Computed values

Within DFT-LDA, the fcc Ni(311) surface (d_slab = 5.2 Å) is found to have a density of states within about 0.2 eV of the Fermi level of 1.837 states/eV per atom, a spin polarisation near the Fermi level of -74.40 % and a largest spin moment on one atom of 0.679 μB.
The (101) surface of BaMn2Sb2 in I4/mmm (8.4 Å film) was studied in DFT-LDA (remark: not the ground state), where its density of states within about 0.2 eV of the Fermi level equals 0.775 states/eV per atom, its spin polarisation near the Fermi level equals 1.77 % and its largest spin moment on one atom equals 2.489 μB.
Within GGA-PBE, the collapsed tetragonal CaFe2As2(101) surface (d_slab = 11.0 Å) (remark: doubtful) is found to have a density of states within about 0.2 eV of the Fermi level of 1.017 states/eV per atom.
Within GGA-PBE, the hcp Fe(10-11) surface (d_slab = 11.2 Å) (remark: doubtful) is found to have a density of states within about 0.2 eV of the Fermi level of 1.587 states/eV per atom.
A (0001) slab of TaGe2 (about 11 Å thick, with aluminum in place of the outermost germanium) was studied in GGA-PBE, where its density of states within about 0.2 eV of the Fermi level equals 0.601 states/eV per atom.
L11 NiCu was studied in GGA-PBEsol (remark: doubtful), where its density of states within about 0.2 eV of the Fermi level equals 0.845 states/eV per atom.
Within r2SCAN+rVV10, the (001) surface of MoPt2 in Immm (16.5 Å film) is found to have a density of states within about 0.2 eV of the Fermi level of 0.720 states/eV per atom.
Within DFT-LDA, alpha-ZrSi in Pnma, #62 is found to have a density of states within about 0.2 eV of the Fermi level of 0.260 states/eV per atom.
The (010) surface of Ru2PtNi in Cm (8.0 Å film) was studied in r²SCAN, where its density of states within about 0.2 eV of the Fermi level equals 1.432 states/eV per atom.
Within GGA-PBE, the IrO2(110) surface in P4_2/mnm, #136 (d_slab = 6.4 Å) is found to have a density of states within about 0.2 eV of the Fermi level of 0.671 states/eV per atom.
Within DFT-LDA, a (10-10) slab of Pd (about 9 Å thick, with copper in place of the outermost palladium) is found to have a density of states within about 0.2 eV of the Fermi level of 0.793 states/eV per atom.
the L12 Ni3Fe(111) surface (d_slab = 8.1 Å) was studied in GGA-PBEsol, where its density of states within about 0.2 eV of the Fermi level equals 0.819 states/eV per atom, its spin polarisation near the Fermi level equals -67.21 % and its largest spin moment on one atom equals 2.934 μB.
The (010) surface of Ga3Sn in Cm (10.5 Å film) was studied in GGA-PBE, where its density of states within about 0.2 eV of the Fermi level equals 0.245 states/eV per atom.
the rock-salt ScN(001) surface (d_slab = 15.7 Å) was studied in AM05 (remark: doubtful: the result may have an error that comes from the set-up or the analysis), where its density of states within about 0.2 eV of the Fermi level equals 0.137 states/eV per atom.
the Al2Cu(001) surface in Immm, #71 (d_slab = 4.1 Å) was studied in r2SCAN+D3(BJ), where its density of states within about 0.2 eV of the Fermi level equals 0.337 states/eV per atom.
The (001) surface of RuNiGe2 in P21/m (18.9 Å film) was studied in r²SCAN, where its density of states within about 0.2 eV of the Fermi level equals 0.367 states/eV per atom.
the ZnPb(110) surface in Pm-3m, #221 (d_slab = 12.9 Å) was studied in GGA-PBE, where its density of states within about 0.2 eV of the Fermi level equals 0.536 states/eV per atom.
Within GGA-PBEsol, the MgCu3(11-20) surface in R-3m, #166 (d_slab = 8.1 Å) is found to have a density of states within about 0.2 eV of the Fermi level of 0.351 states/eV per atom.
Within GGA-PBE, a (001) slab of CoAl6 (about 13 Å thick, with gallium in place of the outermost aluminum) is found to have a density of states within about 0.2 eV of the Fermi level of 0.450 states/eV per atom.
Within r²SCAN, the C14 TaCr2(10-10) surface (d_slab = 12.6 Å) (remark: doubtful) is found to have a density of states within about 0.2 eV of the Fermi level of 1.029 states/eV per atom.
the HfZrTiN3(010) surface in Imm2, #44 (d_slab = 8.9 Å) was studied in GGA-PBE, where its density of states within about 0.2 eV of the Fermi level equals 0.448 states/eV per atom.
Within revPBE, RuPdSi4 in R-3m is found to have a density of states within about 0.2 eV of the Fermi level of 0.362 states/eV per atom.
Within GGA-PBE, the Li3Mg2(100) surface in C2/m, #12 (d_slab = 14.4 Å) (remark: doubtful) is found to have a density of states within about 0.2 eV of the Fermi level of 0.476 states/eV per atom.
Within r²SCAN, the TlInBi2(100) surface in Pmma, #51 (d_slab = 4.8 Å) (remark: doubtful) is found to have a density of states within about 0.2 eV of the Fermi level of 0.343 states/eV per atom.
the MoAs2(100) surface in I4/mmm, #139 (d_slab = 6.7 Å) was studied in GGA-PBEsol, where its density of states within about 0.2 eV of the Fermi level equals 0.575 states/eV per atom.
Within revPBE, a (10-10) slab of RuAl2 (film thickness ~15 Å, {211}-oriented with respect to the parent cubic axes, Mg in place of the outermost Al) (remark: doubtful) is found to have a density of states within about 0.2 eV of the Fermi level of 0.588 states/eV per atom.
Within r²SCAN, the Nb2CN(11-20) surface in R-3m, #166 (d_slab = 9.5 Å) is found to have a density of states within about 0.2 eV of the Fermi level of 0.440 states/eV per atom.
the Sr2Pb3(100) surface in P4/mbm, #127 (d_slab = 16.9 Å) was studied in optB88-vdW, where its density of states within about 0.2 eV of the Fermi level equals 0.577 states/eV per atom.
delta′-NbN in P63/mmc was studied in GGA-PBEsol, where its density of states within about 0.2 eV of the Fermi level equals 0.199 states/eV per atom and its mean Fermi velocity equals 4.789 10⁵ m/s.
The (11-20) surface of Mo2N in R-3m (4.3 Å film) was studied in GGA-PBEsol, where its density of states within about 0.2 eV of the Fermi level equals 0.850 states/eV per atom.
Within GGA-PBEsol, the α-Ti2O3(0001) surface (d_slab = 7.0 Å) is found to have a density of states within about 0.2 eV of the Fermi level of 1.218 states/eV per atom.
The (100) surface of CeCu2Ge2 in I4/mmm (4.1 Å film) was studied in GGA-PBEsol (remark: doubtful), where its density of states within about 0.2 eV of the Fermi level equals 1.860 states/eV per atom.